DFT results

formula & symmetry & method & remark & average electron effective mass [m0] \\
\hline
MnRb2Cl5Br & I4mm & DFT (PBEsol) & doubtful & 0.80 \\
YInSe3 & P3m1 & mBEEF & - & 0.20 \\